DFT results

We ran a learned potential, Reuss's bound at 300 K, on a structure that the potential relaxed and DFT didn't on Ge1 Mg1 Mn1 Ni4 Sn1 in F-43m and found that its KR (300 K, MLIP) is 129.0 GPa.